First-principles data

| Crystal | Space group | System | Functional | Result | experiment |
|---|---|---|---|---|---|
| Au3TaTe4 | #10 | - | r2SCAN+rVV10 | density 9.69 g/cm³; energy above competing phases 280 meV/atom; cohesive energy 3.64 eV/atom | - |
| BeNbSi | #187 | - | DFT (PBE) | density 5.52 g/cm³; energy above competing phases 47 meV/atom; cohesive energy 5.51 eV/atom; states at Fermi level 0.35 per eV per atom | - |
| RbPd2Se3 | R-3m | - | r2SCAN, of the electrons alone | refractive index 3.218; birefringence 1.418 | - |
| tetragonal AgCl2Cs | - | - | PBEsol, Reuss's bound at 300 K | Reuss bulk modulus at 300 K by PBEsol 17 GPa | - |
| Cs2AgRhCl6 | Fm-3m | - | r2SCAN+rVV10 | mean electron mass 0.47 m_e | - |
| ordered NaCd0.5Zn0.5P | #11 | - | a calculation of effective masses (r2SCAN on HSE06's structure, without spin-orbit coupling) | mean hole mass 0.55 mₑ; density-of-states mass of the electrons 0.12 mₑ; electron mass in the lightest direction 0.10 mₑ; electron mass in the heaviest direction 0.18 mₑ; electrons' distance to the next band at their edge 0.31 eV; density-of-states mass of the holes 0.89 mₑ | - |
| FNb3O7 | #65 | - | DFT (r2SCAN) | density 4.35 g/cm³; cohesive energy 6.53 eV/atom | density = 4.37 g/cm³ (orthorhombic, calculated from X-ray cell) |
| ordered NbO2I0.5Br0.5 | #6 | - | rev-vdW-DF2 | theoretical band gap 0.64 eV | - |
| As4Cs2O7 | #51 | - | r2SCAN+rVV10 | density 3.77 g/cm³; energy above competing phases 32 meV/atom; cohesive energy 4.10 eV/atom | - |
| H3LiN2W | #187 | - | DFT (r2SCAN) | electronic permittivity by r2SCAN 6.39 | - |
| calcite-type BInO3 | - | - | DFT (r2SCAN) | hole mass in the heaviest direction 4.03 mₑ; holes' distance to the next band at their edge 0.57 eV; electrons' least distance to the next band, among the states near their edge 3.39 eV; holes' least distance to the next band, among the states near their edge 0.19 eV; distance from the electrons' edge to the other spin's 0.00 eV; distance from the holes' edge to the other spin's 0.00 eV | - |
| BiPb2Te4Tl | #12 | - | derived from perturbation theory for the dielectric response (r2SCAN) | largest principal refractive index 4.97; mean Born charge of Bi 7.59 e | - |
| ordered Mg0.4Zn0.6Pt | #47 | - | DFT (r2SCAN) | energy of formation -0.74 eV/atom | - |
| Ir4RbSi3 | #123 | - | DFT (r2SCAN) | density 10.03 g/cm³; energy above competing phases 106 meV/atom; cohesive energy 5.91 eV/atom; states at Fermi level 0.22 per eV per atom | - |
| AsO4Sb | #11 | - | hybrid DFT (HSE06) | theoretical band gap 4.51 eV | - |
| K2O9Ta2W | #8 | temperature: 800 | PET-MAD corrected by r2SCAN, by classical dynamics at 300 K | linear thermal expansion at 300 K in dynamics under a potential corrected by DFT 4.1 10⁻⁶/K | - |